First-principles data

## ZrO₂:Sc (Pca2₁, 12.5% cation-site substitution, 3.12% of O sites vacant for charge balance), stress-free, one quasi-random Zr28Sc4O62 cell, single domain, axis 1 the long one and 3 along the polarization as counted from fluorite
r2SCAN+rVV10 results
remark: not checked against measurements; the polar phase is strongly distorted
elastic tensor component C11: 299 GPa
elastic tensor component C22: 390 GPa
elastic tensor component C33: 398 GPa
elastic tensor component C23: 134 GPa
elastic tensor component C13: 97 GPa
elastic tensor component C12: 140 GPa

## wz-GaN:Ca,Ta with 4.17% Ca and 2.08% Ta as percentages of all cation sites, stress-free, one quasi-random Ga45Ca2TaN48 cell, single domain
LDA results
remark: not checked against measurements
elastic tensor component C11: 336 GPa
elastic tensor component C12: 136 GPa
elastic tensor component C13: 107 GPa
elastic tensor component C33: 359 GPa
elastic tensor component C44: 87 GPa

## polar orthorhombic (Pca21) Hf0.5Zr0.5O2 with Y on 3.12% of the cation sites, Gd on 3.12% of the cation sites and compensating vacancies on 1.56% of the O sites, stress-free, one quasi-random Hf15Zr15YGdO63 cell, single domain, axis 1 the long one and 3 along the polarization as counted from fluorite
HSE06 results
remark: not checked against measurements
elastic tensor component C11: 347 GPa
elastic tensor component C22: 392 GPa
elastic tensor component C33: 390 GPa
elastic tensor component C23: 127 GPa
elastic tensor component C13: 104 GPa
elastic tensor component C12: 136 GPa

## polar o-HfO₂ with 9.38% of the cations replaced by Ti, stress-free, one quasi-random Hf29Ti3O64 cell, single domain, axis 1 the long one and 3 along the polarization as counted from fluorite
r2SCAN results
remark: not checked against measurements
elastic tensor component C11: 269 GPa
elastic tensor component C22: 388 GPa
elastic tensor component C33: 384 GPa
elastic tensor component C23: 111 GPa
elastic tensor component C13: 57 GPa
elastic tensor component C12: 91 GPa

## wz-GaN:Zn,Ti with 8.33% Zn and 8.33% Ti as percentages of all cation sites, (0001) film at -2% biaxial strain, one quasi-random Ga40Zn4Ti4N48 cell, single domain
r2SCAN+rVV10 results
remark: not checked against measurements
elastic tensor component C11: 367 GPa
elastic tensor component C12: 167 GPa
elastic tensor component C13: 116 GPa
elastic tensor component C33: 401 GPa
elastic tensor component C44: 82 GPa

## polar orthorhombic (Pca21) Hf0.5Zr0.5O2 with Al on 6.25% of the cation sites and compensating vacancies on 1.56% of the O sites, (111) film at 0% biaxial strain, one quasi-random Hf15Zr15Al2O63 cell, single domain, axis 1 the long one and 3 along the polarization as counted from fluorite
PBEsol results
remark: not checked against measurements
elastic tensor component C11: 315 GPa
elastic tensor component C22: 375 GPa
elastic tensor component C33: 379 GPa
elastic tensor component C23: 128 GPa
elastic tensor component C13: 97 GPa
elastic tensor component C12: 126 GPa

## polar orthorhombic (Pca21) HfO2 with Mn on 9.38% of the cation sites and compensating vacancies on 4.69% of the O sites, stress-free, one quasi-random Hf29Mn3O61 cell, single domain, axis 1 the long one and 3 along the polarization as counted from fluorite
r2SCAN+rVV10 results
remark: not checked against measurements; the polar phase is strongly distorted
elastic tensor component C11: 320 GPa
elastic tensor component C22: 391 GPa
elastic tensor component C33: 405 GPa
elastic tensor component C23: 127 GPa
elastic tensor component C13: 98 GPa
elastic tensor component C12: 120 GPa

## wz-GaN with Ge and compensating vacancies on 12.5% and 4.17% of the cation lattice sites, respectively, stress-free, one quasi-random Ga40Ge6N48 cell, single domain
PBEsol results
remark: not checked against measurements
elastic tensor component C11: 317 GPa
elastic tensor component C12: 115 GPa
elastic tensor component C13: 84 GPa
elastic tensor component C33: 349 GPa
elastic tensor component C44: 85 GPa